{"compound": "a-InGaZnO4 (cooling rate 270 K/ps)", "system": "Zn atom (neighbours O at 1.89, 1.92, 2.15 and 2.38 Å; nearest metal Zn at 3.03 Å; 1.73 Å from the defect) at an O vacancy (charge +2; the missing O was bonded to 1 In, 1 Ga and 1 Zn; nearest metals Zn at 1.7 Å, In at 2.1 Å, Ga at 2.9 Å, Zn at 3.2 Å and Zn at 3.5 Å)", "method": "r²SCAN", "remark": "not checked against measurements; a learned potential made the glass; includes a lasting rearrangement of the glass; without the cell's charged background, about 0.2 eV higher per unit of positive charge; with the core hole its sign may differ", "Zn 1s binding energy shift without final-state effects, relative to the Zn average in the defect-free film [eV]": 0.83, "Zn 1s binding energy shift in the initial-state approximation, relative to the same atom without the defect [eV]": 1.16}